We ran hybrid DFT (HSE06) on Zr in an interstitial position (Zr_i) in CuAu-type InGaAs2 (atomically ordered alloy, minimum-energy site along the migration pathway) (remark: not checked against measurements) and found that its lowest principal elastic dipole moment at charge +2 and E_F = E_v (positive sign: defect expands the lattice) is 8.8 eV, its intermediate principal double-force moment of the defect (elastic dipole, positive = expansive), charge +2, Fermi level at the top of the valence band is 15.3 eV and its most positive principal value of the elastic dipole tensor for charge state +2, Fermi level pinned at the VBM (positive for an expansive defect) is 17.5 eV. When the gas-phase ligand exchange SiCl4 + BH3 → SiHCl3 + BH2Cl is calculated with PW6B95-D3(BJ)//ωB97X-D3(BJ) (remark: not checked against measurements), the enthalpy barrier at 298 K with respect to the free reactants on the singlet potential energy surface is 43.9 kJ mol⁻¹. We ran PBEsol ΔSCF on HSE06 geometries on an O atom (bonded to 3 Hf at 2.00 to 2.21 Å; 0.3 Å from the defect's centre; 4.3 Å into the amorphous HfO2 from the interface) at an O vacancy (charge +2; 4.4 Å into the amorphous HfO2 from the interface) in a stack of a-HfO2-coated a-In3GaZn2O8 (remark: atoms' shifts narrowly missed their lab check; one small model of the interface; includes a wider rearrangement of the stack; atoms move off their sites; the defect has rebonded away from its first site; includes this model's interface dipole) and found that its O 1s binding energy shift relative to the average inside the defect-free amorphous In3GaZn2O8 is 0.30 eV, its initial-state component of the O 1s binding-energy shift, referenced to the average peak position inside the pristine a-In3GaZn2O8 is 0.17 eV and its final-state contribution to the O 1s core-level shift relative to the mean line inside defect-free amorphous In3GaZn2O8 is 0.13 eV. We ran PBE0-D3(BJ)//ωB97X-D3(BJ) on an intermediate of the gas-phase protolysis Ir(acac)(cod) + HI → Ir(cod)I + Hacac (singlet, whose only reacting bonds are the old Ir-O and the new Ir-I, off the path; Hacac: acetylacetone (enol), acac: acetylacetonate, cod: 1,5-cyclooctadiene) (remark: not checked against measurements) and found that its enthalpy at 298 K with respect to the infinitely separated reactants is -88.9 kJ mol⁻¹. We ran TASK on B2 OsSi (remark: not checked against measurements) and found that its G/A (ballistic) across (001) is 0.385 ×10¹⁵ S/m², its G/A (ballistic) across (110) is 0.411 ×10¹⁵ S/m², its G/A (ballistic) across (111) is 0.424 ×10¹⁵ S/m² and its ballistic conductance per area, mean over all planes is 0.409 ×10¹⁵ S/m². When an N atom (in N2, which has no bond to the surface; bonded to N; accepting an H bond from O; one of 2 alike) of reacted N2O (split into N2 (with no bond to the surface) and OH (with H from the slab, on Si)) on fully H-covered 4H-SiC(0001) (one adatom on each surface Si site) (adsorbed at a surface density of 1.02 × 10¹⁴ per cm²) is calculated with r²SCAN ΔSCF on r²SCAN+rVV10 geometries (remark: not checked against measurements; other products may be lower; less sure, as electrons probably drifted into a level that the hole pulls down; a charge-transfer final state, so the main line may lie higher), the N 1s core-electron binding energy shift (ΔCEBE) relative to N bound to N in an isolated N2O molecule is -1.08 eV and the final-state contribution ΔE_final to the N 1s BE shift from N bonded to a neighboring N in gaseous N2O is -1.94 eV. We ran PBEsol ΔSCF on r²SCAN+rVV10 geometries on hydroxylated α-Al2O3(1-102), with 4.1 terminal OH and 4.1 bridging OH per nm² (remark: its calibration, in a metal, may not carry over) and found that its E_B(Al 2p3/2) (interior site ~6 Å deep, E_vac = 0, calibrated to one experimental line) is 78.68 eV. When the reaction C3H7O* → C3H6 + O* + H* at a full inhibitor layer of isopropanol (bound by iPrOH → C3H7O* + ½ H2; 3.8 per nm²) on bare Ru(0001) (1.57 nm² cell) is calculated with transition-state theory on optB88-vdW//r²SCAN+rVV10 (remark: r2SCAN+rVV10 missed its lab check on layers' densities and losses; other bonds change too; the loss may only thin the layer; the product can fall back, so it assumes a further step that takes 1 s; the products may lie far above their lowest places; the saddle may be that of another motion; with estimated vibrations), the log₁₀ of the net reaction rate per surface site (s⁻¹) at 150 °C, side reactions ignored is 1.8, the log₁₀ of the net reaction rate per surface site (s⁻¹) at 250 °C, side reactions ignored is 1.9, the log₁₀ of the net reaction rate per surface site (s⁻¹) at 350 °C, side reactions ignored is 1.5 and the log₁₀ of the net reaction rate per surface site (s⁻¹) at 450 °C, side reactions ignored is 1.3.